Crystal; Symmetry; System; Method; Remark; Result
alpha-Al2O3; R-3c; complex formed by Zn replacing Al and a missing O atom (ZnAl–VO), charge 0, spin 1/2, about C1 symmetry, nucleus: O with 3 Al at 1.80 to 1.94 Å and 1 Zn at 2.17 Å, 2.17 Å from the atom with the most spin; PBEsol on HSE06 geometries; -; "isotropic ¹⁷O HFCC -22.7 MHz; anisotropic part b of the ¹⁷O hyperfine interaction (A∥ = a_iso + 2b) -5.51 MHz; local spin population from Voronoi analysis 0.035 electrons"
m-ZrO2; -; complex formed by Mg replacing Zr and a missing O atom (MgZr–VO), charge -1, spin 1/2, on the O site with 3 Zr at a mean 2.09 Å, about C1 symmetry, nucleus: O with 4 Zr at 2.12 to 2.27 Å, 4.95 Å from the atom with the most spin; hybrid DFT (HSE06); -; "isotropic ¹⁷O HFCC -6.48 MHz; anisotropic part b of the ¹⁷O hyperfine interaction (A∥ = a_iso + 2b) -1.12 MHz; local spin population from Voronoi analysis 0.009 electrons; atomic s spin population ρ_s (PAW sphere) 0.001 electrons; integrated p spin density inside the atomic PAW sphere 0.004 electrons"
monoclinic HfO2; -; complex formed by Mg replacing Hf and N replacing O (MgHf–NO), charge 0, spin 1/2, on the O site with 3 Hf at a mean 2.08 Å, about C1 symmetry, nucleus: O with 3 Hf at 2.03 to 2.12 Å, 2.63 Å from the atom with the most spin; DD-PBE0 on HSE06 geometries; -; "isotropic ¹⁷O HFCC -13.9 MHz; anisotropic part b of the ¹⁷O hyperfine interaction (A∥ = a_iso + 2b) -6.38 MHz; oxygen-17 quadrupole coupling constant (QCC) -0.67 MHz; local spin population from Voronoi analysis 0.037 electrons"
ordered Hf0.5Zr0.5O2; Pc; complex formed by Al replacing Zr and W replacing Hf (AlZr–WHf), polar orthorhombic phase, Hf and Zr in alternate (001) planes, charge -3, spin 1, about C1 symmetry, nucleus: O with 1 Hf at 2.03 Å, 1 Zr at 2.08 Å and 1 W at 2.10 Å, 2.1 Å from the atom with the most spin; r²SCAN on HSE06 geometries; in a test radical the isotropic part was over 25% off the all-electron value; "isotropic ¹⁷O HFCC -1.04 MHz; anisotropic part b of the ¹⁷O hyperfine interaction (A∥ = a_iso + 2b) 2.05 MHz"